First-principles data

* Cd2Zn4STe4Se (No. 8): revPBE0 (remark: doubtful: it includes the strain energy of another functional's geometry) mixing enthalpy with respect to Cm Cd2Zn4STe5 and Cm Cd2Zn4SSe5 14.15 meV/atom